Computed values

Cl_O defect in a-Ga-Zn-O (Ga/Zn = 2/1), charge +1, as a chloride ion, with Cl bonded to Ga at 2.27 Å, Zn at 2.36 Å, Ga at 2.57 Å, Zn at 2.83 Å / DFT-r2SCAN (remark: a learned potential made the glass) / highest harmonic wavenumber of the defect's atoms, with the host held: 332 cm-1 / Bader charge of that Cl: -0.64 e
interstitial water molecule (undissociated or as an OH pair) in a-InGaZnO$_4$, charge 0, as two hydroxyls, with O bonded to Zn at 2.09 Å, In at 2.16 Å, In at 2.56 Å, and O bonded to In at 2.16 Å, In at 2.18 Å / DFT-r2SCAN (remark: a learned potential made the glass) / highest harmonic wavenumber of the defect's atoms, with the host held: 3458 cm-1 / mean Bader charge of that O: -1.29 e